tetragonal AlCa₃ (P4/mmm), lattice parameters set to Ca₃Mg values | vdW-DF3-opt1 | calculated band gap: 0.00 eV
tetragonal Ga₂CuAsS₂ (I4̄m2) | DFT-LDA (remark: doubtful: the gap is so narrow that the bands may be crossed or inverted) | calculated band gap: 0.14 eV
4H-ZnS (P63mc), -0.5% uniaxial strain along [0001] | DD-r²SCANH (remark: doubtful: the result may owe much to the strain of another method's geometry) | calculated band gap: 3.77 eV [experiment: unstrained ZnS (4H, P63mc): band gap = 3.85 eV]
tetragonal Al₂TiSi (I4̄m2), lattice parameters set to ZrAl₂Si values | OFR2 | calculated band gap: 0.00 eV